First-principles data

GaIn₃Se₂Te₂ (P3m1, #156) was studied in DFT-LDA (remark: doubtful: it includes the strain energy of another functional's geometry), where its formation energy equals -0.36 eV atom⁻¹.
Within DFT (PBE), BiVTe4 (C2/m) is found to have a magnetization M of 0.22 μB per atom.
Within DFT (PBEsol), Li7Mn4CoO12 (C2) (remark: not the ground state) is found to have a magnetization M of 0.58 μB per atom.
Within r²SCAN+rVV10, O3-NiO₂ (starting from the R3̄m structure) is found to have a calculated minimum direct band gap of 1.472 eV.